Computed values

InSeO3F (space group P21/m), hydrogen replacing oxygen (H(O)) (2-fold site), 1 in 12 by HSE06 → energy of substitution 3.62 eV
Y5ZrN6 (space group C2/m), O substituting for N (site 1 of 2), 1 in 18 by LDA (remark: doubtful: it includes the strain energy of another functional's geometry) → energy of substitution -2.57 eV